gas-phase dissociation BBr3(OMe2) → BBr3 + Me2O by B2GP-PLYP-D3(BJ)//ωB97X-D3(BJ) (remark: not checked against measurements) => dissociation energy at 0 K 0.57 eV
vapor-phase elimination of atomic Cl from Mg(CF$_{3}$)Cl to give Mg(CF$_{3}$) by PBE0-D3(BJ)//ωB97X-D3(BJ) (remark: not checked against measurements) => dissociation energy at 0 K 4.60 eV
bond scission in a free Mo(CO)4(PH3) molecule to form Mo(CO)4 and PH3 by ωB97M-V//ωB97X-D3(BJ) (remark: not checked against measurements) => dissociation energy at 0 K 1.28 eV
gas-phase dissociation BMe2(SiCl3) → BMe(SiCl3) + CH3 by CCSD(T)//ωB97X-D3(BJ) (remark: not checked against measurements) => dissociation energy at 0 K 4.34 eV